Calculated properties

| Crystal | Space group | Method | 1D u_rms(Zn) at 0 K [angstrom] | 1D u_rms(Mn) at 0 K [angstrom] | 1D u_rms(Te) at 0 K [angstrom] |
|---|---|---|---|---|---|
| rhombohedral ZnMnTe₂ | R3m | r2SCAN+rVV10 | 0.051 | 0.053 | 0.042 |